Calculated properties

Crystal; Symmetry; Case; Method; Remark; Result
Br5CsRb4; I4/mmm, tetragonal; (110) surface plane, d_slab = 13.9 Å; DFT-HSE06; -; calculated lowest direct bandgap 5.252 eV
O6ScY3; Cmc21, orthorhombic; -; DSH; -; "calculated largest E_g near the Fermi energy 6.842 eV; calculated HOMO-LUMO gap 6.842 eV"
RuSn2; I4/mcm, tetragonal; -; DFT (LDA); -; density of states within about 0.4 eV of the Fermi energy 0.671 states/eV per atom
Ag3HfS4; P-43m, cubic; Sc_Hf defect, site fraction 1/4; AM05; doubtful: it includes the strain energy of another functional's geometry; substitution energy 1.2 eV
C4Hf3V; Pm-3m, cubic; Y_Hf defect, site fraction 1/12; DFT-PBEsol; -; substitution energy 2.1 eV
Ga5La4Y; P4/mmm, tetragonal; (110) surface plane, d_slab = 10.3 Å; DFT-HSE06; -; work function φ 2.9 eV
Fe3Ni2Y; P6/mmm, hexagonal; -; DFT-PBEsol; -; "density of states within about 0.4 eV of the Fermi energy 1.140 states/eV per atom; near-E_F spin polarization -37.29 %; largest local spin magnetic moment μ_spin 2.236 μ_B"
RuTa5; Cmmm, orthorhombic; (010) surface plane, d_slab = 13.7 Å; DFT (LDA); -; work function φ 4.5 eV
RhPt2Zn; I4/mmm; (100) surface, 3.8 Å film; PET-OMat-S (machine-learned potential); -; surface energy γ 1.8 J/m²
NbRhTaTi; F-43m, cubic; -; DFT-r2SCAN; -; density of states within about 0.4 eV of the Fermi energy 0.872 states/eV per atom
V3Pd2; I4/mmm; neutral O interstitial, 25-atom cell, from the pure elements; DFT-r2SCAN; -; formation enthalpy -0.5 eV
IrMgP; P21/c, monoclinic; (010) surface plane, d_slab = 5.2 Å; r2SCAN+SOC; doubtful: it includes the strain energy of another functional's geometry; surface energy γ 1.4 J/m²
L12 Rh3V; -; La_V defect, site fraction 1/8; r2SCAN+SOC; doubtful: it includes the strain energy of another functional's geometry; substitution energy 0.8 eV
GeNi2Sr; P63/mmc, hexagonal; neutral v_Ni defect, 32-atom supercell, referenced to the pure elements; BEEF-vdW; doubtful: it includes the strain energy of another functional's geometry; formation enthalpy 0.5 eV
CrHf5N6; P2/m, monoclinic; -; DFT-HSE06; -; "density of states within about 0.4 eV of the Fermi energy 0.244 states/eV per atom; near-E_F spin polarization -7.67 %; largest local spin magnetic moment μ_spin 2.365 μ_B"
beta-P2Zn; -; In_Zn defect (site 1 of 2), site fraction 1/8; rMS-RPBEl; doubtful: it includes the strain energy of another functional's geometry; substitution energy 1.4 eV